Simulation summary

r2SCAN+rVV10 gives a cubic GaAs(110)/orthorhombic MoO₃(100) junction a work of separation of 0.440 J/m², a shortest distance across of 1.99 Å and an interface dipole of -1.45 eV.
r2SCAN+rVV10 gives monolayer InSe on Pt(111) a unrelaxed work of separation of 0.944 J/m², a spacing of 2.43 Å, a work function of the contact of 5.86 eV and a change of vacuum level on adding the sheet of -1.12 eV.
r2SCAN+rVV10 with HSE06 band edges gives hexagonal PrBr₃(101̄0)/rhombohedral TlSbTe₂(0001) (remark: 4f levels left out) a valence offset (film less substrate) of -3.87 eV and a conduction offset (film less substrate) of 0.331 eV.
r2SCAN+rVV10 predicts that a cubic ScPt₃(110)/orthorhombic GdScO₃(001) junction (remark: this method failed a lab check: work of separation) has a work of separation of 2.20 J/m².